DFT results

When an O atom (neighbours Ga at 1.90 Å (which has 4 O), Zn at 1.95 Å (4 O), In at 2.18 Å (5 O), In at 2.36 Å (6 O); 2.63 Å from the defect) at an O vacancy (charge 0; the missing O was bonded to 1 In, 1 Ga and 2 Zn; nearest metals Ga at 1.5 Å, Zn at 1.5 Å, In at 2.2 Å, Zn at 2.5 Å and Zn at 3.6 Å) in amorphous InGaZnO4 (cooled at 3 K/ps) is calculated with r2SCAN (remark: such values missed their lab check; a learned potential made the glass; the sign means little, as η is near 1), the ¹⁷O quadrupolar coupling constant C_Q is 2.92 MHz and the η (EFG) is 0.85.
We ran PBEsol ΔSCF on r2SCAN+rVV10 geometries on a Br atom (no bond to the surface; accepting 5 H bonds from O) of reacted HBr (split into Br (with no bond to the surface) and H (on O)) on amorphous HfO2 surface at a coverage of 6.7 OH per nm² (coverage = 0.84/nm2) (remark: its lab check passed, but had no case like this; one small patch, and a learned potential made the glass; other products may be lower) and found that its Br 3d5/2 core-level binding energy (CLBE, from the surface's pre-adsorption vacuum level, aligned to one measured peak) is 72.73 eV.
When an O atom (bonded to 1 Ga and 3 Zn; 3.78 Å from the defect) at interstitial H (charge +1; as a hydroxyl; nearest metals Zn at 2.4 Å, Ga at 2.4 Å, Ga at 2.5 Å, Ga at 2.5 Å and Zn at 2.6 Å) in amorphous multicomponent oxide with In, Ga and Zn cations in a mole ratio of 1:3:6 is calculated with LAK on r2SCAN geometries (remark: such values missed their lab check; a learned potential made the glass; includes a lasting rearrangement of the glass), the ¹⁷O quadrupolar coupling constant C_Q is 2.57 MHz.
When sulfur at a substitutional site in Ge (germanium) (total magnetic moment 0 μB for q = +2 and 1 μB for q = +1) is calculated with HSE06, the configuration coordinate displacement ΔQ for the +2/+1 transition is 0.72 amu^½ Å and the largest shift in atomic position between the relaxed +2 and +1 charge states is 0.02 Å.
When the gas-phase abstraction SiH(CH3)3 + O → Si(CH3)3 + OH is calculated with ωB97M-V//ωB97X-D3(BJ) (remark: this method missed its lab check on activation energies; a lower saddle may exist), the enthalpy barrier at 298 K with respect to the free reactants on the triplet potential energy surface is -7.7 kJ/mol.
When Sn-doped monoclinic HfO2 (P21/c) with 6.25% of cation sites doped and uncompensated O vacancies on 1.56% of O sites (relaxed lattice parameters and positions (zero stress), one Hf30Sn2O63 SQS, no configurational averaging) is calculated with r2SCAN+rVV10, the mass density is 10.007 g/cm^3 and the effective frequency of the polar phonons is 331 cm-1.
When acac adsorbed on Al-terminated θ-CuAl2(001) (acac: acetylacetonate) is calculated with r2SCAN+rVV10//rev-vdW-DF2 (remark: the same calculation in rev-vdW-DF2 missed its lab check; the surface itself rearranges), the formation energy relative to CH4(g), H2O(g) and H2(g) is 3.07 eV.
We ran r2SCAN-D4//ωB97X-D3(BJ) on the removal of one chlorine atom from an isolated SiCl3(NH2) molecule to leave SiCl2(NH2) (remark: not checked against measurements) and found that its bond dissociation energy (BDE) at 0 K is 4.61 eV.